[r²SCAN (VASP)] Al (aluminum) (Fm-3m, cubic), Ga_Al at the (111) intrinsic stacking fault: relaxation volume (far from the fault) = 0.8 Å³
[LDA] polar orthorhombic (Pca21) HfO2 with Sc on 6.25% of the cation sites and compensating vacancies on 1.56% of the O sites, (111) film at -3% biaxial strain, one quasi-random Hf30Sc2O63 cell, single domain, axis 1 the long one and 3 along the polarization as counted from fluorite (remark: not checked against measurements): elastic constant C44 = 91 GPa, elastic constant C55 = 102 GPa, elastic constant C66 = 141 GPa
[HSE06 (partly with r²SCAN force constants) + T-matrix and Boltzmann transport] β-Si3N4 (P63/m), Al on Si's site, charge -1, no free-carrier scattering, 1e20 defects/cm³, averaged over directions (remark: the same calculation in r2SCAN missed its lab check on dopants that give free carriers; the defect's scattering is probably a little low; this method makes the pure crystal's conductivity far too high): added thermal resistivity at 300 K = 1.3 m K/kW
[r²SCAN ΔSCF on HSE06 geometries] amorphous HfO2 on amorphous In3GaZn2O8, O atom (bonded to 1 Ga at 1.90 Å, 1 In at 2.13 Å and 1 Hf at 2.17 Å; 3.6 Å from the defect's centre; 1.9 Å into the amorphous In3GaZn2O8 from the interface) at N on O's site with added H (charge +2; 1.6 Å into the amorphous In3GaZn2O8 from the interface) in a stack (remark: atoms' shifts narrowly missed their lab check; one small model of the interface; includes a wider rearrangement of the stack; a lower structure may be missing): core-level O 1s binding-energy shift (relative to the same atom without the defect) = 0.03 eV
[r2SCAN] TiC (titanium carbide) (Fm-3m, cubic), interstitial gold (Au_i) diffusion (remark: not checked against measurements): migration barrier (in all three dimensions) = 4.21 eV, solution energy at the highest saddle (against bulk Au) = 11.86 eV, energy of the true interstitial above the lowest form, where it takes a host atom's site = 3.69 eV, migration barrier as a true interstitial, never resting on a host atom's site = 0.84 eV
[transition-state theory on rev-vdW-DF2//r²SCAN+rVV10] otherwise bare InP(001)-(2×4) with surface heterodimers, reaction H* + H* → H2(g) (recombinative desorption) at the two atoms of one dimer (In-H and P-H), 2.77 nm² cell (remark: r2SCAN+rVV10 missed its lab check on barriers): log10 of the rate constant of crossing the barrier in s⁻¹ (400 °C) = 4.0, log10 of the rate constant of crossing the barrier in s⁻¹ (550 °C) = 5.7, log10 of the rate constant of crossing the barrier in s⁻¹ (700 °C) = 6.9
[r²SCAN+rVV10] isolated slab with 12 metal-atom layers built from bulk P21/c Hf0.5Zr0.5O2 in the (100) orientation, Hf and Zr in alternate planes, bare (remark: not checked against measurements): effective coordination number in cation layer 1 (counted from the surface, mean of both faces) = 5.2, effective coordination number in cation layer 2 (counted from the surface, mean of both faces) = 6.7, effective coordination number in cation layer 3 (counted from the surface, mean of both faces) = 6.8, effective coordination number in cation layer 4 (counted from the surface, mean of both faces) = 6.8, effective coordination number in cation layer 5 (counted from the surface, mean of both faces) = 6.8, effective coordination number in cation layer 6 (counted from the surface, mean of both faces) = 6.8
[transition-state theory with Eckart tunneling on PW6B95-D3(BJ)//ωB97X-D3(BJ)] gas-phase ligand exchange Ru(CH3)Cp(CO)2 + Si2H6 → RuHCp(CO)2 + CH3SiH2SiH3 (remark: not checked against measurements; part of the path wasn't followed, so the barrier may be higher): log10 of the rate constant in cm³ molecule⁻¹ s⁻¹ (100 °C, high-pressure limit) = -39.2, log10 of the rate constant in cm³ molecule⁻¹ s⁻¹ (200 °C, high-pressure limit) = -34.1, log10 of the rate constant in cm³ molecule⁻¹ s⁻¹ (300 °C, high-pressure limit) = -30.7, log10 of the rate constant in cm³ molecule⁻¹ s⁻¹ (400 °C, high-pressure limit) = -28.3
[rev-vdW-DF2//r²SCAN+rVV10] mixed H/F-terminated Si(100)-(2×1), made from the one-H-per-dimer-atom surface by replacing 3.4 H per nm² with F, 1.18 nm² cell (remark: r2SCAN+rVV10 missed its lab check on level shifts): shift of the vacuum level from the unmodified surface (against the potential deep in the slab) = 0.75 eV
[RPBE//rev-vdW-DF2] reaction Ta((CH3)3CN)(N(CH3)2)3* → Ta((CH3)3CN)(N(CH3)2)2* + N(CH3)2* on N-terminated ε-TaN(10-11) (remark: the top lies below the separated reactants or products): activation barrier from the adsorbed reactant = -0.06 eV, energy of the transition state relative to the gas-phase reactant = -1.10 eV
[r²SCAN + T-matrix and Boltzmann transport] 4H-silicon carbide (P63mc, hexagonal), rhodium-for-silicon substitution, 4H polytype, hexagonal (h) Si site, charge +1, no free-carrier scattering, 1e20 defects/cm³ (remark: this method missed its lab check on dopants that give free carriers; the defect's scattering is probably a little low): mean phonon-defect scattering rate from the force-constant change alone (2 THz) = 0.063 ns⁻¹, mean phonon-defect scattering rate from the force-constant change alone (3 THz) = 0.35 ns⁻¹, mean phonon-defect scattering rate from the force-constant change alone (4 THz) = 1.3 ns⁻¹, mean phonon-defect scattering rate from the force-constant change alone (6 THz) = 14 ns⁻¹, mean phonon-defect scattering rate from the force-constant change alone (8 THz) = 120 ns⁻¹, mean phonon-defect scattering rate from the force-constant change alone (12 THz) = 59 ns⁻¹
[LAK on r²SCAN geometries] Fd-3m Si with [Sb_Si] = 1.5×10²¹ cm⁻³ (3.12% of lattice sites), periodic array of neutral dopants, at the undoped r2SCAN lattice, no spin-orbit coupling (remark: not checked against measurements): Fermi level above the conduction band edge (undoped host with as many electrons in jellium) = 0.341 eV
[PBEsol + Boltzmann transport] Al-terminated CsCl-type NiAl(111) under a thin melt-quenched Al2O3 layer, layer of 51 atoms per nm², mean of 2 samples, 128 Å² surface cell (remark: the same calculation in r2SCAN missed its lab check on pure metals; a learned potential made the layer): diffuseness 1 - p of electron scattering (share of drift momentum lost, 0 if specular) = 0.801, added resistivity times thickness per surface of a thick film = 12.54 μΩ cm nm
[HSE06] ZnO (zinc oxide), germanium-for-zinc substitution, in its lowest form at each charge (remark: not checked against measurements): change in formation energy at a hydrostatic volume change of -1.5% (charge +2, Fermi level at the valence band top) = 76 meV, change in formation energy at a hydrostatic volume change of +1.5% (charge +2, Fermi level at the valence band top) = -80 meV, change in formation energy at -2% biaxial strain in the (001) plane (charge +2, Fermi level at the valence band top) = 167 meV, change in formation energy at +2% biaxial strain in the (001) plane (charge +2, Fermi level at the valence band top) = -181 meV, change in formation energy at -1% strain under uniaxial stress along [100] (charge +2, Fermi level at the valence band top) = 57 meV, change in formation energy at +1% strain under uniaxial stress along [100] (charge +2, Fermi level at the valence band top) = 7 meV
[r²SCAN+rVV10//rev-vdW-DF2] the reaction Mo(NH2)Br3* → Mo(NH2)Br2* + Br* on Mo/N-terminated β-Mo2N(001) (remark: the same calculation in rev-vdW-DF2 missed its lab check; may include the slab's own magnetism): activation barrier from the adsorbed reactant = 0.71 eV
[r²SCAN + a Boltzmann size-effect model] Li2PdAl (F-43m, cubic), (110) top surface, current in that plane and perpendicular to [1-10], single crystal with fully diffuse surfaces (remark: not checked against measurements; its bulk resistivity comes from a calculation that missed its lab check): square-wire resistivity at 295 K (5 nm wide) = 26.0 μΩ cm, square-wire resistivity at 295 K (10 nm wide) = 16.5 μΩ cm, square-wire resistivity at 295 K (20 nm wide) = 11.8 μΩ cm
[ωB97M-V//ωB97X-D3(BJ)] gaseous Se(iPr), name: isopropylselenium (remark: not checked against measurements): vertical ionization energy = 8.59 eV, adiabatic ionization energy = 8.53 eV, vertical electron affinity = 1.75 eV, adiabatic electron affinity = 1.81 eV, anion vertical detachment energy = 1.83 eV
[RPBE + transition-state theory with r²SCAN vibrations] Mo3Si (trimolybdenum silicide) (Pm-3n, cubic), stoichiometric crystal (remark: the same calculation in r2SCAN missed its lab check on diffusion in compounds; a lower path may exist): Arrhenius activation energy at 300 °C of the net-transport (not tracer) diffusivity of Mo = 3.11 eV, log10 of the net-transport (not tracer) diffusivity of Mo in cm²/s at 100 °C = -43.7, log10 of the net-transport (not tracer) diffusivity of Mo in cm²/s at 300 °C = -29.0, log10 of the net-transport (not tracer) diffusivity of Mo in cm²/s at 400 °C = -25.0
[HSE06 ΔSCF] nitrided SiO2 on the (0001) and (000-1) faces of 4H-SiC, Si atom (bonded to 4 O at 1.61 to 1.64 Å; 6.1 Å into the amorphous SiO2 from the interface at the Si face (0001) of 4H-SiC) in a stack (remark: atoms' shifts narrowly missed their lab check; one small model of the interface; the frozen core made Si's shifts 12% too large in test molecules; includes this model's interface dipole): core-level Si 2p binding-energy shift (relative to the mean line inside the 4H-SiC) = 2.79 eV
[transition-state theory on r²SCAN+rVV10] otherwise hydrogen-covered germanium (110) surface, reaction H2O(g) → OH* + H* (dissociative adsorption) at two bonded surface atoms (bare Ge and bare Ge), 1.36 nm² cell (remark: this method missed its lab check on barriers): log10 of the rate of crossing the barrier in s⁻¹ (from the gas at 1 Torr, per free site, 300 °C) = -0.5, log10 of the rate of crossing the barrier in s⁻¹ (from the gas at 1 Torr, per free site, 400 °C) = -0.1, log10 of the rate of crossing the barrier in s⁻¹ (from the gas at 1 Torr, per free site, 500 °C) = 0.2, log10 of the rate constant of crossing the barrier in s⁻¹ (from the adsorbed state, 300 °C) = 4.5, log10 of the rate constant of crossing the barrier in s⁻¹ (from the adsorbed state, 400 °C) = 5.6, log10 of the rate constant of crossing the barrier in s⁻¹ (from the adsorbed state, 500 °C) = 6.5
[ωB97M-V//r²SCAN+rVV10] α-cristobalite SiO2(101) terminated by 4.9 non-geminal single silanol groups per nm², reaction O-Mo(NtBu)2(NMe2)* + H → O-Mo(NtBu)2* + HNMe2 (ligand's removal by a hydrogen atom; following O-H* + Mo(NtBu)2(NMe2)2 → O-Mo(NtBu)2(NMe2)* + HNMe2; the grafted Mo is bonded to one O of the surface), 1.63 nm² cell (remark: not checked against measurements; the surface has already gained unpaired spins): adsorption energy before reaction (negative if bound) = -0.91 eV
[DD-PBE0 on r²SCAN+rVV10 geometries] perovskite (SrTiO3)_8 cell with Sc occupying 1 and Ta occupying 1 of the Ti positions, lowest arrangement found, stress-free, space group P1 (remark: not checked against measurements; functionals give different space groups): calculated band gap = 3.51 eV
[ωB97M-V//ωB97X-D3(BJ)] dissociative attachment process e + SbFBr → Br⁻ + SbF in the gas phase (remark: not checked against measurements): thermochemical threshold energy at 0 K = -0.51 eV
[rev-vdW-DF2] reaction (MeCp)* → cyclo[C(CH2)CHCHCHCH]* + H* on Al/Sc-terminated Al3Sc(111) (remark: not checked against measurements): reaction energy (each species adsorbed separately) = 0.07 eV
[r²SCAN+rVV10] short-circuited Pt/BaTiO3/Pt heterostructure (tetragonal P4mm film, all layers (001)-oriented), 17 cation planes thick, ending in TiO2, at -3% biaxial strain, fcc Pt strained to fit the film, abrupt single-domain model, planes counted from the interface that the polarization points away from (remark: not checked against measurements): density of states at the Fermi level in cation plane 7 = 5.6e-06 per eV per cation, density of states at the Fermi level in cation plane 8 = 7.6e-08 per eV per cation, density of states at the Fermi level in cation plane 9 = 4.5e-06 per eV per cation, density of states at the Fermi level in cation plane 10 = 2.1e-07 per eV per cation, density of states at the Fermi level in cation plane 11 = 6e-05 per eV per cation, density of states at the Fermi level in cation plane 12 = 4.3e-06 per eV per cation
[PBE0-D3(BJ)/SMD//B3LYP-D4 with 12 explicit outer waters] aqueous half-reaction [Pt(OH)2(H2O)4]²⁺ + 2 H⁺ + 2 e⁻ ⇌ [Pt(H2O)4]²⁺ + 2 H2O (remark: the method's mean absolute error on like measurements is 0.19 V): standard reduction potential vs SHE = 1.02 V
[PBE0-D3(BJ)//ωB97X-D3(BJ)] electron-attachment-induced fragmentation of vapor-phase ZrHF into ZrF⁻ and neutral H (remark: not checked against measurements): thermochemical threshold energy at 0 K = 2.14 eV
[ωB97M-V/SMD//B3LYP-D4] transition state in the aqueous cleavage of the Ga-O bond of Ga(OH)2(H2O)-OSi(OH)3 (a cluster model of a silicate of Ga) by acid hydrolysis with H3O⁺, 3 further explicit waters, etchant at 1 mol/L, hydrolysis; at this point: Ga-O breaks: Ga-O Wiberg bond order (bond to the leaving group) = 0.13, intrinsic atomic orbital charge on the central Ga = 1.40 e, intrinsic atomic orbital charge on the leaving O = -0.87 e
[LDA] wurtzite GaN with titanium substituted on 18.8% of cation sites and a compensating cation-vacancy concentration of 6.25% of cation sites, stress-free, one quasi-random Ga36Ti9N48 cell, uniform polarization reversal through the layered hexagonal structure (remark: not checked against measurements): switching barrier = 262.4 meV per formula unit, energy of the reversed state relative to the start, with the dopants left in place = 26.1 meV per formula unit, spontaneous polarization (half the charge switched along c) = 132.6 μC/cm²
[RPBE on rescaled r²SCAN geometries] NiAl (nickel monoaluminide) (Pm-3m, cubic), freestanding (110) thin film (t = 0.61 nm), 3 atomic layers, with 8.6 H atoms/nm² adsorbed in an ordered layer on the top face: density of states at the Fermi level (per atom of the conductor) = 0.630 states/(eV atom)
[r²SCAN on r²SCAN+rVV10 geometries] hydroxylated monoclinic ZrO2(-111), with 4.5 bridging OH per nm², reacted H2O2 (split into HO2 (on Zr) and H (on O)), coverage 0.75 per nm² (remark: other products may be lower): shift of the vacuum level by the adsorbate (relative to the adsorbate-free surface) = -0.17 eV
[r²SCAN+rVV10] AlN(10-10), with one F on each top Al and one H on each top N, after adsorbing 4.3 HF per nm², 0.93 nm² cell (remark: a rebuilt layer, which a real surface needn't reach; from a provisional projection): mean ICOHP of the intact back bonds to Al before the modification (lifted surface N bonded to 2 H of the added atoms) = -5.49 eV, mean ICOHP of the intact back bonds to Al after the modification (lifted surface N bonded to 2 H of the added atoms) = -4.21 eV